First-principles data

- SrCaZrMoO6 (Pmmm): CHGNet 0.3.0 (machine-learned potential) cell volume per atom 14.0 Å³ per atom